| Formula | Space group | Method | K<sub>0</sub> [GPa] |
|---|---|---|---|
| orthorhombic In<sub>4</sub>AlPN<sub>4</sub> | Imm2, No. 44 | PBEsol | 123 |